First-principles data

tetragonal Ir3WTi4 [I4/mmm, No. 139] by r2SCAN → shear modulus 84 GPa, Young's modulus 226 GPa